Calculated properties

hybrid DFT (HSE06) gives NaSiO(OH)3 [P-31c] a computed least direct gap of 7.17 eV.
hybrid DFT (HSE06) gives Sr3Cu2F12 [#230] a computed least direct gap of 4.21 eV.